Q: What does r2SCAN+D3(BJ)-ATM give for Sb substituting for Te in Cd7S3Se2Te2 [Imm2] (1 in 4) (remark: doubtful: it includes the strain energy of another functional's geometry)?
A: The energy of substitution is 1.72 eV.